Relaxed structures from a DFT study of interstitial Ni at the P core of the 90° Shockley partial in GaP (F-43m)

They can include metastable forms and reference structures, such as a clean host or a free molecule. Learned potentials proposed many of the starting structures, and made any amorphous part.

The defect in the dipole's cell (Ga288NiP288, charge -1, net moment 1 μB), relaxed in r2SCAN:
577
Lattice="18.8726 -18.9398 0.0166 21.1277 18.9398 -0.0294 0 0 15.4207" pbc="T T T"
P 19.656 -16.175 0.027
Ga 21.858 -15.38 0.024
P 15.096 -12.989 0.015
P 21.755 -13.018 0.013
Ga 17.326 -12.206 0.017
P 10.56 -9.848 0.025
P 17.284 -9.843 0.011
Ga 19.514 -9.064 0.006
P 19.541 -6.701 0.003
Ga 28.353 -5.997 0.001
Ga 8.262 -5.877 0.023
Ga 15.098 -5.894 0.002
P 34.785 -3.578 0.034
P 8.174 -3.517 0.021
Ga 3.656 -2.759 0.029
Ga 17.491 -2.75 -0.004
P 17.83 -0.401 -0.004
P 36.701 -0.404 -0.004
Ga 1.081 0.4 0.048
P 20.343 2.765 -0.009
Ga 16.011 3.614 -0.005
Ga 22.588 3.56 -0.013
P 29.462 5.813 0.046
P 22.69 5.922 -0.004
P 16.078 5.957 0
Ga 18.281 6.735 -0.004
Ga 24.935 6.695 0.003
Ga 31.678 6.703 -0.014
P 18.292 9.089 0.003
P 24.96 9.064 0.002
Ga 13.876 9.825 0.016
Ga 20.505 9.873 -0.001
Ga 27.197 9.854 0.013
P 20.46 12.233 0.002
P 27.166 12.226 0.001
Ga 16.023 13.001 0.01
Ga 22.677 13.018 -0.001
P 22.567 15.378 -0.002
Ga 18.097 16.169 0.001
Ga 30.592 -2.952 0.136
P 3.32 -0.403 0.089
Ga 7.597 0.389 0.055
Ga 29.521 3.393 0.113
P 13.84 12.171 0.051
Ga 13.39 0.591 0.231
P 31.077 -0.676 0.538
Ga 11.168 0.585 1.294
P 33.039 -0.46 1.591
P 11.77 -3.426 1.792
P 27.603 -0.515 1.834
Ga 23.406 0.402 1.842
P 10.561 2.831 1.825
P 16.335 -16.162 1.94
P 18.435 -13.009 1.946
P 25.047 -12.986 1.915
Ga 20.652 -12.226 1.94
P 20.611 -9.866 1.933
P 27.219 -9.867 1.909
P 13.922 -9.842 1.941
Ga 16.167 -9.054 1.942
Ga 22.824 -9.078 1.929
Ga 29.44 -9.143 1.92
P 29.424 -6.812 1.921
P 16.196 -6.685 1.942
P 22.842 -6.722 1.923
P 9.449 -6.63 1.945
Ga 25.057 -5.957 1.916
Ga 18.442 -5.907 1.933
Ga 11.708 -5.812 1.878
P 25.132 -3.601 1.906
P 18.565 -3.543 1.933
Ga 27.342 -2.864 1.91
Ga 14.121 -2.693 1.903
Ga 20.812 -2.746 1.915
P 21.139 -0.393 1.897
Ga 16.832 0.402 1.947
Ga 37.757 0.42 1.912
P 4.082 2.76 1.933
P 17.048 2.766 1.922
P 23.713 2.754 1.901
Ga 26.006 3.501 1.908
Ga 6.251 3.607 1.895
Ga 19.262 3.564 1.922
Ga 33.074 3.609 1.855
Ga 12.723 3.672 1.895
P 19.363 5.927 1.924
P 26.07 5.881 1.92
P 32.819 5.924 1.929
P 12.77 5.999 1.919
Ga 8.374 6.736 1.872
Ga 14.983 6.725 1.927
Ga 21.586 6.718 1.924
P 14.984 9.068 1.94
P 21.614 9.082 1.927
P 28.342 9.051 1.939
Ga 17.182 9.867 1.93
Ga 23.842 9.869 1.929
P 17.134 12.224 1.934
P 23.81 12.236 1.929
Ga 19.336 13.014 1.928
Ga 26.041 13.039 1.932
P 19.219 15.374 1.924
Ga 21.417 16.17 1.92
P 21.11 18.533 1.924
Ga 18.555 -15.368 1.955
Ga 13.96 -12.218 1.951
Ga 9.439 -9.026 1.958
Ga 31.616 -6.04 2.019
P 4.825 -3.535 1.961
Ga 33.664 -2.78 1.956
Ga 7.057 -2.686 1.989
P 14.637 -0.38 1.975
Ga 4.462 0.404 1.998
Ga 28.33 6.654 1.96
P 31.544 -3.703 2.118
P 6.745 -0.331 2.109
P 30.615 2.471 2.1
Ga 29.772 0.256 2.267
Ni 32.742 1.442 2.616
P 11.319 -0.349 3.522
Ga 26.58 0.361 3.738
Ga 26.115 -9.122 3.842
P 26.106 -6.785 3.844
P 12.812 -6.628 3.839
Ga 28.327 -6.103 3.849
Ga 21.764 -5.92 3.849
P 28.304 -3.788 3.828
P 21.875 -3.559 3.842
Ga 24.099 -2.776 3.831
Ga 10.755 -2.641 3.772
P 24.369 -0.418 3.812
P 36.659 -0.399 3.816
P 13.751 2.767 3.811
P 20.356 2.765 3.843
P 7.291 2.885 3.842
Ga 36.34 3.548 3.845
Ga 15.957 3.551 3.844
Ga 22.602 3.555 3.833
Ga 9.488 3.654 3.771
P 22.704 5.922 3.843
P 9.474 5.992 3.793
Ga 11.678 6.745 3.845
Ga 24.948 6.704 3.844
P 11.667 9.078 3.848
P 24.981 9.081 3.85
P 22.546 15.371 3.848
Ga 18.104 16.171 3.849
P 19.657 -16.175 3.882
Ga 21.863 -15.381 3.878
P 15.08 -13.021 3.88
P 21.75 -13.024 3.868
Ga 17.313 -12.225 3.874
Ga 23.954 -12.235 3.857
P 10.56 -9.861 3.88
P 17.28 -9.86 3.866
P 23.907 -9.884 3.854
Ga 19.509 -9.076 3.861
Ga 12.795 -9.02 3.864
P 19.54 -6.713 3.856
Ga 15.078 -5.868 3.868
Ga 8.336 -5.772 3.879
P 34.794 -3.559 3.873
P 15.175 -3.498 3.874
P 8.357 -3.36 3.882
Ga 3.63 -2.768 3.877
Ga 17.466 -2.734 3.86
P 3.301 -0.408 3.875
P 17.825 -0.387 3.908
Ga 1.071 0.401 3.863
Ga 13.53 0.389 3.885
Ga 20.079 0.407 3.856
Ga 34.447 0.439 3.941
P 27.101 2.689 3.855
P 34.062 2.803 3.924
Ga 29.463 3.401 3.947
P 29.444 5.814 3.9
P 16.049 5.913 3.853
Ga 18.259 6.708 3.85
Ga 31.673 6.684 3.889
P 18.28 9.069 3.854
Ga 13.885 9.816 3.873
Ga 20.493 9.862 3.854
Ga 27.223 9.89 3.859
P 13.858 12.152 3.905
P 20.449 12.224 3.855
P 27.221 12.282 3.853
Ga 16.026 13.011 3.858
Ga 22.665 13.011 3.852
Ga 30.422 -2.934 4.06
Ga 7.737 0.579 4.107
P 29.853 -0.631 4.544
Ga 9.954 0.577 5.168
P 27.799 -0.634 5.483
Ga 27.321 -2.936 5.74
P 10.532 2.822 5.681
Ga 12.733 3.579 5.746
Ga 8.377 6.727 5.736
P 16.324 -16.171 5.816
Ga 18.544 -15.379 5.812
P 18.428 -13.017 5.804
P 25.045 -12.987 5.797
Ga 13.952 -12.209 5.807
Ga 20.647 -12.233 5.797
P 20.605 -9.871 5.791
P 27.22 -9.87 5.77
P 13.928 -9.836 5.787
Ga 16.169 -9.056 5.792
Ga 22.819 -9.083 5.78
Ga 29.435 -9.124 5.793
Ga 9.439 -9.029 5.809
P 29.422 -6.792 5.797
P 16.203 -6.691 5.783
P 22.835 -6.728 5.778
P 9.447 -6.634 5.805
Ga 25.051 -5.973 5.772
Ga 31.626 -6.038 5.846
Ga 18.446 -5.912 5.783
Ga 11.704 -5.815 5.785
P 4.8 -3.56 5.795
P 18.571 -3.551 5.776
P 25.11 -3.62 5.764
P 11.757 -3.424 5.782
Ga 20.815 -2.753 5.772
Ga 33.709 -2.807 5.82
Ga 7.017 -2.7 5.79
Ga 14.079 -2.673 5.823
P 21.14 -0.4 5.779
P 33.414 -0.448 5.794
Ga 4.298 0.394 5.832
Ga 16.681 0.409 5.829
Ga 23.368 0.412 5.755
Ga 37.752 0.407 5.773
P 4.073 2.763 5.793
P 17.029 2.762 5.777
P 23.691 2.763 5.768
Ga 25.967 3.535 5.756
Ga 6.252 3.606 5.791
Ga 19.257 3.553 5.769
P 12.759 5.934 5.758
P 19.36 5.919 5.775
P 26.055 5.904 5.778
P 32.84 5.939 5.813
Ga 14.967 6.704 5.782
Ga 21.585 6.708 5.771
Ga 28.314 6.672 5.807
P 14.978 9.053 5.799
P 21.611 9.072 5.777
P 28.336 9.063 5.79
Ga 17.177 9.858 5.779
Ga 23.84 9.856 5.777
P 17.133 12.216 5.781
P 23.802 12.222 5.776
Ga 19.334 13.016 5.782
Ga 26.029 13.02 5.774
P 19.219 15.378 5.779
Ga 21.419 16.175 5.777
P 21.134 18.542 5.768
P 31.583 -3.706 5.911
P 6.485 -0.385 5.861
P 14.387 -0.321 5.941
P 30.687 2.702 5.914
Ga 32.904 3.578 5.857
Ga 31.212 0.391 6.155
P 9.798 -0.374 7.375
Ga 26.843 0.37 7.548
Ga 10.399 -2.666 7.621
P 24.53 -0.413 7.612
Ga 9.503 3.625 7.624
P 19.656 -16.178 7.739
Ga 21.857 -15.381 7.733
P 15.078 -13.01 7.735
P 21.754 -13.019 7.724
Ga 17.309 -12.22 7.732
Ga 23.949 -12.198 7.712
P 17.277 -9.854 7.724
P 23.916 -9.851 7.709
P 10.556 -9.846 7.744
Ga 19.507 -9.07 7.719
Ga 26.131 -9.089 7.696
Ga 12.801 -9.046 7.719
P 12.839 -6.668 7.693
P 19.539 -6.706 7.715
P 26.137 -6.741 7.701
Ga 28.351 -5.994 7.717
Ga 8.261 -5.876 7.732
Ga 15.097 -5.896 7.713
Ga 21.766 -5.917 7.708
P 21.884 -3.551 7.702
P 28.387 -3.647 7.699
P 34.807 -3.614 7.736
P 8.173 -3.516 7.73
P 15.222 -3.536 7.706
Ga 3.654 -2.761 7.735
Ga 17.49 -2.751 7.707
Ga 24.114 -2.76 7.689
P 17.83 -0.402 7.707
P 36.718 -0.409 7.708
Ga 34.476 0.348 7.729
Ga 20.059 0.409 7.689
P 27.118 2.72 7.664
P 34.083 2.719 7.738
P 7.343 2.772 7.697
P 20.342 2.765 7.701
P 13.822 2.888 7.7
Ga 16.012 3.614 7.705
Ga 22.587 3.561 7.695
Ga 36.303 3.563 7.719
P 22.69 5.922 7.704
P 29.437 5.857 7.744
P 9.469 5.965 7.657
P 16.079 5.956 7.709
Ga 11.68 6.711 7.683
Ga 18.282 6.735 7.703
Ga 24.934 6.695 7.708
Ga 31.675 6.702 7.738
P 11.671 9.048 7.691
P 18.292 9.09 7.708
P 24.959 9.064 7.71
Ga 13.876 9.823 7.727
Ga 20.505 9.873 7.706
Ga 27.197 9.854 7.72
P 20.459 12.232 7.708
P 27.165 12.226 7.709
Ga 16.032 12.979 7.715
Ga 22.676 13.018 7.706
P 22.564 15.378 7.703
Ga 18.103 16.166 7.713
P 3.313 -0.405 7.793
Ga 1.072 0.397 7.752
Ga 7.596 0.388 7.765
Ga 29.426 3.462 7.79
P 13.843 12.167 7.763
Ga 30.583 -2.888 7.864
Ga 13.39 0.591 7.94
P 31.084 -0.64 8.264
Ga 11.167 0.585 9.004
P 11.769 -3.425 9.502
P 10.561 2.83 9.536
P 25.048 -12.986 9.624
Ga 20.652 -12.227 9.649
P 20.612 -9.866 9.643
P 27.221 -9.866 9.619
Ga 22.826 -9.074 9.639
Ga 29.442 -9.142 9.63
P 29.43 -6.811 9.63
P 22.847 -6.717 9.634
Ga 18.438 -5.911 9.643
Ga 25.063 -5.946 9.626
Ga 11.707 -5.81 9.589
P 25.146 -3.586 9.618
P 18.563 -3.546 9.644
Ga 27.359 -2.834 9.617
Ga 14.12 -2.693 9.613
Ga 20.809 -2.746 9.626
P 27.647 -0.473 9.553
P 33.31 -0.505 9.554
P 21.138 -0.393 9.609
Ga 23.406 0.401 9.554
Ga 37.767 0.404 9.641
P 4.086 2.759 9.64
P 17.05 2.767 9.633
P 23.704 2.755 9.614
Ga 25.989 3.51 9.62
Ga 6.253 3.607 9.604
Ga 19.264 3.566 9.633
Ga 12.723 3.671 9.606
P 32.797 5.834 9.645
P 19.364 5.929 9.634
P 26.061 5.888 9.632
P 12.77 5.997 9.63
Ga 8.375 6.736 9.582
Ga 14.984 6.722 9.637
Ga 21.587 6.718 9.635
P 14.986 9.063 9.648
P 21.613 9.082 9.638
Ga 17.185 9.86 9.641
Ga 23.842 9.869 9.639
P 17.14 12.212 9.644
P 23.809 12.235 9.638
Ga 19.339 13.011 9.638
Ga 26.04 13.037 9.642
P 19.226 15.367 9.634
Ga 21.42 16.168 9.63
P 21.122 18.53 9.635
P 16.334 -16.171 9.66
Ga 18.547 -15.373 9.663
P 18.435 -13.012 9.655
Ga 13.914 -12.252 9.662
P 13.91 -9.863 9.651
Ga 16.154 -9.066 9.652
Ga 9.437 -9.018 9.671
P 16.191 -6.693 9.652
P 9.447 -6.624 9.656
Ga 31.619 -6.025 9.727
P 4.823 -3.536 9.671
Ga 33.731 -2.809 9.668
Ga 7.055 -2.687 9.698
P 14.637 -0.379 9.685
Ga 4.456 0.403 9.705
Ga 16.832 0.403 9.658
Ga 32.853 3.417 9.66
Ga 28.317 6.668 9.674
P 28.337 9.061 9.652
P 31.576 -3.692 9.812
P 6.741 -0.331 9.818
P 30.5 2.628 9.754
Ga 29.829 0.325 9.96
P 11.319 -0.348 11.232
Ga 26.582 0.37 11.444
Ga 34.421 0.377 11.448
P 12.811 -6.627 11.548
P 28.319 -3.781 11.528
Ga 24.101 -2.772 11.541
Ga 10.754 -2.64 11.482
P 24.373 -0.414 11.523
P 13.751 2.767 11.522
Ga 36.315 3.561 11.548
Ga 9.487 3.653 11.481
P 9.474 5.991 11.503
P 19.668 -16.177 11.583
Ga 21.869 -15.381 11.584
P 15.083 -13.014 11.582
P 21.753 -13.023 11.576
Ga 17.314 -12.223 11.58
Ga 23.956 -12.233 11.566
P 10.558 -9.859 11.589
P 17.282 -9.858 11.575
P 23.909 -9.881 11.563
Ga 19.51 -9.074 11.57
Ga 26.117 -9.119 11.551
Ga 12.792 -9.02 11.569
P 26.11 -6.781 11.553
P 19.542 -6.711 11.566
Ga 28.33 -6.098 11.553
Ga 15.077 -5.868 11.577
Ga 21.765 -5.918 11.559
Ga 8.334 -5.769 11.59
P 21.877 -3.557 11.552
P 34.827 -3.598 11.59
P 15.174 -3.498 11.583
P 8.356 -3.358 11.593
Ga 3.63 -2.769 11.588
Ga 17.465 -2.734 11.57
P 3.304 -0.409 11.588
P 17.824 -0.386 11.618
P 36.696 -0.404 11.558
Ga 1.075 0.398 11.577
Ga 13.529 0.39 11.595
Ga 20.078 0.409 11.566
P 27.084 2.7 11.573
P 34.088 2.737 11.558
P 20.357 2.766 11.557
P 7.291 2.884 11.553
Ga 15.958 3.551 11.555
Ga 22.604 3.556 11.55
P 29.436 5.845 11.623
P 16.05 5.913 11.564
P 22.703 5.924 11.557
Ga 11.678 6.743 11.554
Ga 18.259 6.709 11.563
Ga 24.948 6.704 11.561
Ga 31.682 6.683 11.568
P 11.668 9.076 11.557
P 18.28 9.069 11.569
P 24.98 9.082 11.564
Ga 13.886 9.812 11.58
Ga 20.493 9.862 11.566
Ga 27.222 9.889 11.577
P 13.865 12.145 11.607
P 20.449 12.222 11.568
P 27.22 12.281 11.566
Ga 16.04 12.991 11.576
Ga 22.665 13.01 11.565
P 22.547 15.37 11.562
Ga 18.122 16.177 11.563
Ga 30.443 -2.934 11.741
Ga 29.419 3.449 11.672
Ga 7.734 0.577 11.816
P 29.869 -0.627 12.237
Ga 9.953 0.576 12.878
P 27.814 -0.623 13.184
Ga 27.332 -2.927 13.435
P 33.445 -0.437 13.398
P 10.53 2.821 13.392
Ga 8.378 6.727 13.445
P 16.35 -16.17 13.495
Ga 18.562 -15.374 13.508
P 18.435 -13.013 13.509
P 25.045 -12.986 13.507
Ga 13.959 -12.203 13.504
Ga 20.652 -12.229 13.504
P 20.609 -9.868 13.499
P 27.221 -9.869 13.479
P 13.93 -9.831 13.493
Ga 16.172 -9.053 13.499
Ga 22.822 -9.08 13.488
Ga 29.436 -9.124 13.501
Ga 9.439 -9.027 13.514
P 29.425 -6.791 13.501
P 16.204 -6.689 13.492
P 22.839 -6.724 13.487
P 9.447 -6.633 13.514
Ga 25.055 -5.969 13.48
Ga 31.632 -6.047 13.543
Ga 18.447 -5.91 13.492
Ga 11.704 -5.814 13.494
P 4.8 -3.56 13.507
P 25.119 -3.615 13.471
P 18.572 -3.55 13.486
P 11.757 -3.424 13.492
Ga 20.816 -2.751 13.481
Ga 33.719 -2.8 13.502
Ga 7.017 -2.7 13.502
Ga 14.079 -2.672 13.533
P 21.139 -0.398 13.487
Ga 4.299 0.394 13.544
Ga 16.681 0.409 13.539
Ga 23.365 0.415 13.463
Ga 37.773 0.404 13.482
P 4.073 2.763 13.503
P 17.029 2.762 13.488
P 23.698 2.764 13.486
Ga 25.979 3.535 13.488
Ga 6.252 3.606 13.502
Ga 12.732 3.578 13.457
Ga 19.256 3.553 13.481
Ga 32.95 3.561 13.481
P 12.759 5.933 13.469
P 19.36 5.919 13.488
P 26.058 5.904 13.498
P 32.852 5.926 13.492
Ga 14.967 6.704 13.493
Ga 21.585 6.708 13.485
Ga 28.318 6.666 13.539
P 14.978 9.053 13.509
P 21.611 9.073 13.491
P 28.338 9.06 13.512
Ga 17.178 9.858 13.498
Ga 23.839 9.857 13.491
P 17.136 12.215 13.507
P 23.801 12.222 13.489
Ga 19.336 13.016 13.497
Ga 26.029 13.021 13.487
P 19.224 15.376 13.498
Ga 21.424 16.175 13.494
P 21.152 18.541 13.494
P 31.597 -3.715 13.598
P 6.486 -0.385 13.574
P 30.722 2.69 13.599
P 14.386 -0.321 13.651
Ga 31.268 0.379 13.808
P 9.799 -0.374 15.086
Ga 10.4 -2.666 15.331
P 24.525 -0.413 15.318
Ga 26.836 0.369 15.254
Ga 34.469 0.379 15.325
Ga 9.502 3.626 15.335
Ga 23.95 -12.197 15.422
P 23.917 -9.849 15.419
Ga 26.132 -9.089 15.406
Ga 12.805 -9.043 15.423
P 12.84 -6.667 15.402
P 26.138 -6.741 15.41
Ga 21.769 -5.915 15.416
P 28.384 -3.646 15.403
P 15.223 -3.535 15.416
P 21.885 -3.55 15.41
Ga 24.116 -2.761 15.394
Ga 20.059 0.409 15.399
P 27.164 2.71 15.387
P 7.342 2.773 15.409
P 34.168 2.764 15.358
P 13.82 2.889 15.411
Ga 36.375 3.592 15.385
P 9.469 5.966 15.368
Ga 11.679 6.713 15.393
P 11.67 9.05 15.401
